DFT results

CsInF2Cl2 [P4/mmm]
functional: DFT-PBEsol
ΔH_f: -2.1 eV per atom

Ta5Pt [C2/m]
functional: AM05
remark: doubtful: it includes the strain energy of another functional's geometry
ΔH_f: -0.3 eV per atom

MgZnGeSe4 [I-4]
functional: DFT-PBEsol
ΔH_f: -0.6 eV per atom

Cu2CdGeS4 [I-42m]
functional: DFT-PBEsol
ΔH_f: -0.4 eV per atom

Sc6Pd3LiAg2 [Immm]
functional: DFT-HSE06
ΔH_f: -0.6 eV per atom

BaAu2Ga2 [I4/mmm]
functional: DFT (LDA)
remark: doubtful: it includes the strain energy of another functional's geometry
ΔH_f: -0.6 eV per atom

RbYSe2 [R-3m]
functional: SevenNet-l3i5 (machine-learned potential)
ΔH_f: -1.8 eV per atom

Sn2Si2CGe3 [Amm2]
functional: SCAN
remark: doubtful: it includes the strain energy of another functional's geometry
ΔH_f: 0.4 eV per atom